First-principles data

Task: estimate the MGGAC result for a Pb dopant on an In site in orthorhombic Hf3InN in Cmcm, no. 63 (1-in-6 replacement).
Answer: density of states within about 0.4 eV of the Fermi level 0.450 states/eV per atom

Q: What does HSE06 give for a La dopant on a Ba site in rhombohedral BaPdNiZn in R3m, no. 160 (1-in-8 replacement)?
A: The density of states within about 0.4 eV of the Fermi level is 0.369 states/eV per atom.

Q: What does PBEsol give for a substitutional Mo impurity in face-centered cubic Au (1-in-27 replacement)?
A: The density of states within about 0.4 eV of the Fermi level is 0.381 states/eV per atom, the spin polarisation near the Fermi level is -1.72 %, the net spin moment of the cell is 3.206 μB and the largest spin moment on one atom is 2.002 μB.

Task: estimate the r2SCAN+rVV10+SOC result for tetragonal PtGaSi in P4/nmm, no. 129.
Answer: density of states within about 0.4 eV of the Fermi level 0.304 states/eV per atom